We ran r²SCAN on Nb<sub>5</sub>Si<sub>2</sub>As (I4/mcm, tetragonal) and found that its line resistivity at 8 nm linewidth and 300 K (square cross-section, r2SCAN with any spin-orbit coupling correction) is 33.9 uOhm cm, its Drude scattering time τ at room temperature is 8.7 fs, its phonon-limited resistivity at 77 K from the Ziman formula (r2SCAN, including any spin-orbit correction) is 3.35 uOhm cm, its ħω_p (r²SCAN) is 4.59 eV, its temperature coefficient of the phonon-limited resistivity at room temperature (r2SCAN, with any spin-orbit correction) is 0.378 % per K and its ratio of worst-direction to best-direction resistivity in r2SCAN, after any SOC correction is 1.22.